Simulation summary

When Mg₄FeRh₅ [P4/mmm] is calculated with PBEsol, the B0 is 141 GPa.